Calculated properties

| crystal | symmetry | theory | result |
|---|---|---|---|
| (12-30) hexagonal In2Si4O9 surface | P63/m, No. 176 | DFT-r2SCAN | ionization energy 5.12 eV |
| rhombohedral SrPbAl4O2(BO3)4 | R-3, No. 148 | DFT-r2SCAN | volume 14.1 Å³/atom |